Computed values

Cs₄VS₄ (space group P4₂/nmc) was studied in r²SCAN+rVV10, where its density equals 3.66 g/cm³, its energy above competing phases equals -3 meV/atom and its cohesive energy equals 3.64 eV/atom.